Calculated properties

1. 0.50 ML O/Mo(110) in the (2×1) phase (3-fold hollow sites), tetrakis(dimethylamido)hafnium adsorbed, 1.12 nm² surface unit cell: r2SCAN+rVV10 (remark: the adsorbed molecule has a nearly broken bond) shortest distance from the molecule's Hf to the surface's Mo 3.10 Å